With DFT-PBEsol, we obtain for AgCaAs (P63/mmc, No. 194) (+2% uniaxial strain along [11-20]) an E_strain of 2.467 meV atom⁻¹ and an applied uniaxial stress (σ > 0 for tension) of 2.017 GPa.
With DFT-r2SCAN, we obtain for AlY3N4 (Cm, No. 8) (remark: doubtful) a mh* (harmonic average over directions) of 1.216 m_e.
With DFT-PBEsol, we obtain for ordered Ga0.75Al0.25N (P3m1, No. 156) an electron band mass of 0.20 m_e.
Calculations on ReSSe (P63mc, No. 186) with PBE+D3(BJ) yield a volume per atom of 17.8 Å³/atom.